amorphous InGaZnO$_4$ quenched at 3 K/ps, Ga atom (bonded to 5 O; 3.50 Å from the defect) at an O vacancy (charge 0; the missing O was bonded to 1 In, 1 Ga and 1 Zn; nearest metals Ga at 1.5 Å, Zn at 1.8 Å, In at 1.8 Å, In at 3.4 Å and Zn at 3.4 Å) by LAK on r²SCAN geometries (remark: such values missed their lab check; a learned potential made the glass) → ⁷¹Ga QCC (C_Q) 22.0 MHz